Within r²SCAN, ordered Sc₀.₅Al₀.₅N in R3m is found to have a lattice constant a of 3.259 Å, a lattice constant c of 16.25 Å, a density of 3.331 g/cm³, a mean distance to the nearest neighbour of 1.948 Å, a shortest distance from Al to its first shell of neighbours of 1.887 Å and a longest distance from Al to its first shell of neighbours of 1.972 Å.
Within r²SCAN, TiIn₂CaO₆ in R3 (external pressure of 6 GPa) is found to have a lattice constant a of 5.401 Å, a lattice constant c of 14.28 Å, a density of 5.711 g/cm³, a mean distance to the nearest neighbour of 2.021 Å, a shortest distance from O to its first shell of neighbours of 1.925 Å and a longest distance from O to its first shell of neighbours of 2.207 Å.
Within r²SCAN, Al₆P₂AsSb₃ in P3m1 (using the Ga₆P₂AsSb₃ cell parameters) is found to have a lowest optical phonon at the zone centre (negative if imaginary) of 38.75 cm⁻¹.
Ag₂SiSTe₂ in Cmc2₁ was studied in PET-OMat-S (machine-learned potential), where its volume equals 27.5 Å³/atom.